Computed values

When CuAu-I GaAlAs2 is calculated with HSE06, the calculated least direct gap is 1.97 eV.

When Hf5Ir2Cu3AlSn4 (Imm2) is calculated with r²SCAN, the volume is 19.9 Å³/atom.